{"formula": "monoclinic gallium oxide", "case": "substitutional platinum on the gallium site (PtGa), charge -1, on the Ga site with 6 O at 1.94 to 2.07 Å, atom: Pt with 5 O at 2.02 to 2.61 Å, part of the defect", "xc": "PBEsol ΔSCF on r²SCAN geometries", "remark": "such values missed their lab check, which had only other elements", "core-level Pt 4f binding-energy shift (relative to Pt on Ga's site at charge +1) [eV]": -3.87}
{"formula": "B1 magnesium oxide", "case": "boron-lithium pair (BMg–LiMg), charge +1, spin 1/2, about Cs symmetry, nucleus: O with 5 Mg at 2.01 to 2.06 Å, 3.07 Å from the atom with the most spin, mean of 2 alike", "xc": "r²SCAN on HSE06 geometries", "remark": "HSE06, which gave the structure, may spread the hole too far", "quadrupole coupling eQVzz/h of ¹⁷O [MHz]": 0.94, "net spin on the atom (in its Voronoi cell) [electrons]": 0.063}
{"formula": "vanadium carbide", "sg": "Fm-3m, no. 225", "case": "O trapped at a vacancy of V, O-V coordination number 5, off-lattice host C, incl. vacancy formation, μ_O from H2O with H2 as product, μ_V from the pure element", "xc": "DFT-r2SCAN", "remark": "not checked against measurements; run without spin, though r2SCAN would give the crystal moments", "solution energy (without zero-point energy) [eV]": 3.55, "solution energy (with zero-point energy) [eV]": 3.31}
{"formula": "Cu-Pd compound CuPd", "sg": "Pm-3m, no. 221", "case": "tensile axis ∥ [111], all other σij = 0", "xc": "DFT-r2SCAN", "remark": "past the first instability in r2SCAN", "strain energy (at 10% tensile strain) [meV/atom]": 67.9, "strain energy (at 12.5% tensile strain) [meV/atom]": 97.2, "strain energy (at 15% tensile strain) [meV/atom]": 128.2, "strain energy (at 17.5% tensile strain) [meV/atom]": 159.9, "strain energy (at 20% tensile strain) [meV/atom]": 191.6, "strain energy (at 22.5% tensile strain) [meV/atom]": 222.6}
{"formula": "displacement of 2 H2O from aqueous [Pt(C3H2O4)(H2O)2] by C3H2O4²⁻ to form [Pt(C3H2O4)2]²⁻", "case": "ligand, in any protonation state: malonate", "xc": "ωB97M-V/SMD//B3LYP-D4 with 12 explicit outer waters", "remark": "this method missed its lab check; the method's mean absolute error on like measurements is 2.5 log units", "log10 of the binding constant at 25 °C": 6.4, "standard Gibbs energy of reaction at 25 °C [kJ/mol]": -36.6}
{"formula": "zinc-blende InP", "sg": "F-43m", "case": "Be on In's site next to Si on In's site, in its lowest form at each charge", "xc": "DD-r²SCAN", "relaxation volume (charge 0) [Å³]": -40.6, "slope of the formation energy with tensile biaxial strain in the (001) plane (charge 0, minimum over orientations) [meV/%]": 161, "slope of the formation energy with tensile biaxial strain in the (001) plane (charge 0, maximum over orientations) [meV/%]": 170, "slope of the formation energy with tensile strain under uniaxial stress along [110] (charge 0, minimum over orientations) [meV/%]": 78, "slope of the formation energy with tensile strain under uniaxial stress along [110] (charge 0, maximum over orientations) [meV/%]": 84}
{"formula": "C vacancy with added H near the interface of SiO2 on the polar faces of 4H-SiC", "case": "4H-SiC(0001) Si-face/SiO2, interface no. 1, 3.8 Å on the semiconductor side", "xc": "DFT-r2SCAN", "remark": "one site in one model; not checked against measurements", "binding energy (positive if bound) relative to a free H atom (charge +2 before and after) [eV]": 2.00, "binding energy (positive if bound) relative to a free H atom (charge +1 before and after) [eV]": 2.76, "binding energy (positive if bound) relative to a free H atom (charge 0 before and after) [eV]": 2.57, "binding energy (positive if bound) relative to a free H atom (Fermi level at the VBM of 4H-SiC) [eV]": 2.23, "binding energy (positive if bound) relative to a free H atom (Fermi level at mid-gap of 4H-SiC) [eV]": 2.76}
{"formula": "In2O3 in the amorphous phase", "case": "In atom (neighbours O at 2.08, 2.17, 2.17 and 2.34 Å; H at 1.76 Å; nearest metal In at 2.99 Å; 1.76 Å from the defect) at an O vacancy with one H 2.1 Å away (charge -1; as H on metal; the missing O was bonded to 3 In; the metals nearest to the vacant site are In at 1.6 Å, In at 1.8 Å, In at 2.1 Å, In at 3.6 Å and In at 3.8 Å)", "xc": "DFT-r2SCAN", "remark": "not checked against measurements; a learned potential made the glass; it may ionize in a larger cell; metals trap two of the electrons, and in HSE06 such forms are almost never as stable as charge +1; without the cell's charged background, about 0.2 eV higher per unit of positive charge; with the core hole its sign may differ", "initial-state In 1s binding-energy shift (relative to its element's mean in the defect-free film) [eV]": 0.30, "initial-state In 1s binding-energy shift (relative to the same atom without the defect) [eV]": 0.12}
{"formula": "a-Ga-Zn-O (cation ratio Ga:Zn = 1:1)", "case": "Zn atom (bonded to 4 O; 3.99 Å from the defect) at an O vacancy (charge +2; the missing O was bonded to 2 Ga and 1 Zn; nearest metals Ga at 1.9 Å, Zn at 2.0 Å, Ga at 2.7 Å, Ga at 3.3 Å and Zn at 3.4 Å)", "xc": "DFT-r2SCAN", "remark": "such values missed their lab check; a learned potential made the glass", "quadrupole coupling C_Q of ⁶⁷Zn [MHz]": -26.3, "field-gradient asymmetry η": 0.49}
{"formula": "a-In–Ga–Zn–O with cation ratio In:Ga:Zn = 2:1:1", "case": "mean spectrum of 8 random O atoms, undefected host, quenched structure no. 8, broadening width 1 eV, energies corrected to reproduce the experimental peak in ZnO", "xc": "LAK with a full core hole on r²SCAN geometries", "remark": "such values missed their lab check; a learned potential made the glass", "onset of the O K-edge absorption (where the cross-section reaches 0.25 Mb) [eV]": 532.18, "centroid of the O K-edge absorption (over 528 to 548 eV) [eV]": 538.46, "peak energy of the O K-edge absorption (the only peak) [eV]": 534.0}
{"formula": "wurtzite ZnO", "sg": "P63mc", "case": "Al on Zn's site next to Cu on Zn's site, charge 0, atom: O with 1 Al at 1.80 Å and 3 Zn at 2.02 to 2.03 Å, 1.8 Å from the defect", "xc": "r²SCAN ΔSCF", "remark": "such values missed their lab check", "core-level O 1s binding-energy shift (relative to the perfect crystal) [eV]": 0.64, "initial-state part of the O 1s shift (relative to the perfect crystal) [eV]": 0.37, "final-state (screening) part of the O 1s shift (relative to the perfect crystal) [eV]": 0.27}
{"formula": "a-In–Ga–Zn–O with cation ratio In:Ga:Zn = 2:3:1", "case": "In atom (bonded to 6 O at 2.08 to 2.47 Å), defect-free, melt-quenched sample 8", "xc": "LAK on r²SCAN geometries", "remark": "such values missed their lab check, which had only other elements; a learned potential made the glass", "quadrupole coupling C_Q of ¹¹⁵In [MHz]": -250}